Calculated properties

We ran GGA-PBE on Ti<sub>3</sub>Co<sub>3</sub>Ge<sub>2</sub>Si [P-6, No. 174] ((0001) biaxial strain, ε = -1%) and found that its density of states within about 0.2 eV of the Fermi level is 0.718 states/eV per atom, its energy relative to the unstrained cell is 2.202 meV/atom and its mean in-plane stress, positive in tension is -2.768 GPa.
We ran r²SCAN on W<sub>4</sub>VN<sub>5</sub> [I4/m, No. 87] and found that its density of states within about 0.2 eV of the Fermi level is 0.438 states/eV per atom, its spin polarisation near the Fermi level is 54.62 % and its largest spin moment on one atom is 2.062 μB.
We ran GGA-PBEsol on TiAgAl<sub>2</sub> [R3m, No. 160] and found that its density of states within about 0.2 eV of the Fermi level is 0.676 states/eV per atom and its mean Fermi velocity is 2.923 10⁵ m/s.
We ran GGA-PBEsol on BaN2 [C2/c] (-3.6% uniaxial strain along [100], other dimensions held) and found that its density of states within about 0.2 eV of the Fermi level is 0.461 states/eV per atom, its energy relative to the unstrained cell is 6.988 meV/atom and its uniaxial stress, positive in tension is -3.655 GPa.
We ran GGA-PBEsol on L11 NiCu [R-3m, No. 166] (remark: doubtful: the average over energy may be far from the value at the Fermi level itself, and can even change the other way) and found that its density of states within about 0.2 eV of the Fermi level is 0.904 states/eV per atom.
We ran LDA on Si<sub>2</sub>CGe [P3m1, No. 156] and found that its density of states within about 0.2 eV of the Fermi level is 0.226 states/eV per atom and its mean Fermi velocity is 5.408 10⁵ m/s.
When In2AlN2Sb [P3m1] is calculated with r²SCAN+D3(BJ), the density of states within about 0.2 eV of the Fermi level is 0.189 states/eV per atom.
When IrCuAl [F-43m, No. 216] is calculated with GGA-PBEsol, the density of states within about 0.2 eV of the Fermi level is 0.453 states/eV per atom and the mean Fermi velocity is 4.958 10⁵ m/s.
When a sheet of RuOCl2 (+2% biaxial strain in its plane) is calculated with MS2, the density of states within about 0.2 eV of the Fermi level is 0.283 states/eV per atom.
When calcite-type VBO3 [R-3c] is calculated with GGA-PBEsol, the density of states within about 0.2 eV of the Fermi level is 0.411 states/eV per atom, the spin polarisation near the Fermi level is 100 % and the largest spin moment on one atom is 1.903 μB.
We ran LDA on 1T-TaSe<sub>2</sub> ((0001) biaxial strain, ε = -2.25%) and found that its density of states within about 0.2 eV of the Fermi level is 0.440 states/eV per atom, its mean Fermi velocity is 6.590 10⁵ m/s, its energy relative to the unstrained cell is 12.54 meV/atom and its mean in-plane stress, positive in tension is -4.489 GPa.
We ran WC on TaRu [P4/mmm] (+3.6% uniaxial strain along [100], other dimensions held) and found that its density of states within about 0.2 eV of the Fermi level is 1.047 states/eV per atom, its mean Fermi velocity is 4.549 10⁵ m/s, its energy relative to the unstrained cell is 22.68 meV/atom and its uniaxial stress, positive in tension is 12.32 GPa.